First-principles data

a-InGaZnO4 at a low density of 5.53 g/cm³, O atom (bonded to 2 Ga and 1 Zn at 1.80 to 2.00 Å), defect-free quenched configuration #2
functional: r2SCAN with semicore states
remark: such values missed their lab check; a learned potential made the glass
quadrupole coupling C_Q of ¹⁷O: -4.10 MHz